First-principles data

[r²SCAN] P63mc phase of ZnO incorporating 2.6×10²¹ Sc atoms per cm³ in place of 6.25% of its Zn atoms, periodic dopants in the neutral charge state, lattice vectors of the r2SCAN-relaxed undoped host, spin-orbit effects omitted (remark: the same calculation in HSE06 missed its lab check): band-filling shift of the absorption edge for as many electrons in the rigid bands of the dopant-free host = 1.998 eV, optical effective mass for the same electron doping modeled by a rigid Fermi-level shift in the undoped host = 0.584 m₀, unscreened Drude plasma frequency of the pure host with equivalent rigid-band electron doping = 2.50 eV
[r²SCAN] P63mc phase of GaN incorporating 1.2×10²¹ Be atoms per cm³ in place of 2.78% of its Ga atoms, periodic dopants in the neutral charge state, lattice vectors of the r2SCAN-relaxed undoped host, spin-orbit effects omitted (remark: the same calculation in HSE06 missed its lab check): increase in the optical gap ΔEg,opt (undoped host, rigid bands, equal hole density) = 0.284 eV, rigid-band m*_opt of the dopant-free host at matched hole concentration = 1.45 m₀, unscreened free-carrier plasma energy from rigid emptying of the undoped host's valence bands to the same hole concentration = 1.08 eV
[HSE06 on r²SCAN geometries] InGaZnO4 (space group R3m) doped with 3.1×10²¹ cm⁻³ Nb on 25% of the Zn sites, Ga/Zn layer-ordered crystal, periodic neutral dopants, pristine r2SCAN cell, no SOC (remark: this method missed its lab check): band-filling shift of the absorption edge for as many electrons in the rigid bands of the dopant-free host = 2.012 eV, optical effective mass for the same electron doping modeled by a rigid Fermi-level shift in the undoped host = 0.637 m₀, unscreened Drude plasma frequency of the pure host with equivalent rigid-band electron doping = 2.58 eV
[TASK on r²SCAN geometries] InP (F-43m) with C on 3.7% of the P sites (7.3×10²⁰ cm⁻³), periodic array of neutral dopants, at the undoped r2SCAN+rVV10 lattice, no spin-orbit coupling (remark: the same calculation in HSE06 missed its lab check): blue shift of the absorption edge = 0.138 eV, hole conductivity effective mass = 0.513 m₀, bare plasma energy = 1.40 eV
[TASK on r²SCAN geometries] SnO2 (P42/mnm) doped on the Sn site at an atomic ratio Nb/(Nb+Sn) of 4.17% (1.1×10²¹ cm⁻³), periodic dopants in the neutral charge state, lattice vectors of the r2SCAN-relaxed undoped host, spin-orbit effects omitted (remark: the same calculation in HSE06 missed its lab check; dopant states pin the Fermi level, so the carrier count is an estimate): band-filling shift of the absorption edge for as many electrons in the rigid bands of the dopant-free host = 0.316 eV, optical effective mass for the same electron doping modeled by a rigid Fermi-level shift in the undoped host = 0.287 m₀, unscreened Drude plasma frequency of the pure host with equivalent rigid-band electron doping = 0.665 eV
[LAK on r²SCAN geometries] GaAs (F-43m) with S on 6.25% of the As sites (1.4×10²¹ cm⁻³), periodic array of neutral dopants, at the undoped r2SCAN lattice, no spin-orbit coupling (remark: the same calculation in HSE06 missed its lab check; the sampled k-points may miss some valleys): increase in the absorption threshold energy on adding the same number of electrons to the undoped host in jellium = 0.743 eV, optical effective mass for the same electron doping modelled by a uniform neutralising background instead of dopants = 0.248 m₀, Drude plasma frequency of the pristine host with the same electron concentration and a uniform compensating background = 2.76 eV
[TASK on r²SCAN geometries] Te-doped GaAs (F-43m, 8.1×10²⁰ cm⁻³, 3.7% of As sites substituted), periodic dopants in the neutral charge state, lattice vectors of the r2SCAN-relaxed undoped host, spin-orbit effects omitted (remark: the same calculation in HSE06 missed its lab check; the sampled k-points may miss some valleys): increase in the absorption threshold energy on adding the same number of electrons to the undoped host in jellium = 0.741 eV, optical effective mass for the same electron doping modelled by a uniform neutralising background instead of dopants = 0.213 m₀, Drude plasma frequency of the pristine host with the same electron concentration and a uniform compensating background = 2.29 eV
[r²SCAN] P6₃mc phase of ZnO with 2.08% of its zinc atoms replaced by zirconium (8.8×10²⁰ cm⁻³), periodic dopants in the neutral charge state, lattice vectors of the r2SCAN-relaxed undoped host, spin-orbit effects omitted (remark: the same calculation in HSE06 missed its lab check): band-filling shift of the absorption edge for as many electrons in the rigid bands of the dopant-free host = 1.648 eV, optical effective mass for the same electron doping modeled by a rigid Fermi-level shift in the undoped host = 0.523 m₀, unscreened Drude plasma frequency of the pure host with equivalent rigid-band electron doping = 2.16 eV
[LAK on r²SCAN geometries] Sn-doped InAs (F-43m, 5.6×10²⁰ cm⁻³, 3.12% of In sites substituted), regular array of uncharged dopant atoms, r2SCAN+rVV10-optimized cell of the undoped host, spin-orbit effects omitted (remark: the same calculation in HSE06 missed its lab check; the sampled k-points may miss some valleys): increase in the absorption threshold energy on adding the same number of electrons to the undoped host in jellium = 1.282 eV, optical effective mass for the same electron doping modelled by a uniform neutralising background instead of dopants = 0.251 m₀, Drude plasma frequency of the pristine host with the same electron concentration and a uniform compensating background = 1.75 eV
[LAK on r²SCAN geometries] In2O3 (Ia-3) with Cl on 4.17% of the O sites (1.9×10²¹ cm⁻³), periodic array of neutral dopants, at the undoped r2SCAN lattice, no spin-orbit coupling (remark: the same calculation in HSE06 missed its lab check): band-filling shift of the absorption edge for as many electrons in the rigid bands of the dopant-free host = 1.680 eV, optical effective mass for the same electron doping modeled by a rigid Fermi-level shift in the undoped host = 0.463 m₀, unscreened Drude plasma frequency of the pure host with equivalent rigid-band electron doping = 2.39 eV
[r²SCAN] Si-doped InP (F-43m, 3.1×10²⁰ cm⁻³, 1.56% of In sites substituted), regular array of uncharged dopant atoms, r2SCAN+rVV10-optimized cell of the undoped host, spin-orbit effects omitted (remark: the same calculation in HSE06 missed its lab check): band-filling shift of the absorption edge for as many electrons in the rigid bands of the dopant-free host = 0.893 eV, optical effective mass for the same electron doping modeled by a rigid Fermi-level shift in the undoped host = 0.258 m₀, unscreened Drude plasma frequency of the pure host with equivalent rigid-band electron doping = 1.28 eV
[LAK on r²SCAN geometries] Ge (Fd-3m) doped with 0.463 at.% substitutional Al (2.0×10²⁰ cm⁻³), regularly spaced neutral dopants, constrained to the pristine r2SCAN cell, no SO coupling, CBM assigned to the L point (remark: the same calculation in HSE06 missed its lab check): blue shift of the absorption edge = 0.272 eV, hole conductivity effective mass = 0.270 m₀, bare plasma energy = 1.02 eV
[TASK on r²SCAN geometries] Ti-doped InGaZnO4 (R3m, 6.25% of Zn sites, 7.7×10²⁰ cm⁻³), Ga/Zn layer-ordered crystal, periodic neutral dopants, pristine r2SCAN cell, no SOC (remark: the same calculation in HSE06 missed its lab check): band-filling shift of the absorption edge for as many electrons in the rigid bands of the dopant-free host = 1.362 eV, optical effective mass for the same electron doping modeled by a rigid Fermi-level shift in the undoped host = 0.507 m₀, unscreened Drude plasma frequency of the pure host with equivalent rigid-band electron doping = 2.04 eV
[r²SCAN] P63mc phase of ZnO incorporating 1.2×10²¹ La atoms per cm³ in place of 2.78% of its Zn atoms, periodic dopants in the neutral charge state, lattice vectors of the r2SCAN-relaxed undoped host, spin-orbit effects omitted (remark: the same calculation in HSE06 missed its lab check): band-filling shift of the absorption edge for as many electrons in the rigid bands of the dopant-free host = 1.353 eV, optical effective mass for the same electron doping modeled by a rigid Fermi-level shift in the undoped host = 0.470 m₀, unscreened Drude plasma frequency of the pure host with equivalent rigid-band electron doping = 1.86 eV
[LAK on r²SCAN geometries] P63mc phase of ZnO incorporating 2.6×10²¹ Hf atoms per cm³ in place of 6.25% of its Zn atoms, periodic dopants in the neutral charge state, lattice vectors of the r2SCAN-relaxed undoped host, spin-orbit effects omitted (remark: the same calculation in HSE06 missed its lab check): band-filling shift of the absorption edge for as many electrons in the rigid bands of the dopant-free host = 2.721 eV, optical effective mass for the same electron doping modeled by a rigid Fermi-level shift in the undoped host = 0.697 m₀, unscreened Drude plasma frequency of the pure host with equivalent rigid-band electron doping = 3.24 eV
[r²SCAN] Be-doped InP (F-43m, 7.3×10²⁰ cm⁻³, 3.7% of In sites substituted), regular array of uncharged dopant atoms, r2SCAN+rVV10-optimized cell of the undoped host, spin-orbit effects omitted (remark: the same calculation in HSE06 missed its lab check): blue shift of the absorption edge = 0.369 eV, hole conductivity effective mass = 0.531 m₀, bare plasma energy = 1.37 eV